Simulation summary

Compound; Symmetry; System; Theory; Remark; Result
HfSbS4; C2/m; -; r2SCAN+D3(BJ); -; cell volume per atom 23.2 A^3/atom
Y7Au2Te2; Imm2; -; r2SCAN meta-GGA; -; density of states within about 0.4 eV of the Fermi energy 0.842 states/eV per atom
BaZn2Sb2; P4/nmm; (100) surface, 12.6 Å film; DFT-LDA; doubtful: it includes the strain energy of another functional's geometry; E_surf 0.61 J m⁻²
Ag8Si3GeS12; P1; -; SevenNet-l3i5 (machine-learned potential); -; E_form -0.34 eV atom⁻¹
Hf4Pd; I4/mmm; -; DFT (PBEsol); -; density of states within about 0.2 eV of the Fermi energy 1.030 states/eV per atom
SrYAgSSe2; Cmcm; -; HSE06 hybrid DFT; -; theoretical energy band gap 2.32 eV
Ta4V4GaGe3; P2/m; -; HSE06 hybrid DFT; -; E_form -0.37 eV atom⁻¹
Ca3Ni2Ga3; C2/m; (010) surface, 8.2 Å film; MACE-MPA-0 (machine-learned potential); -; E_surf 0.97 J m⁻²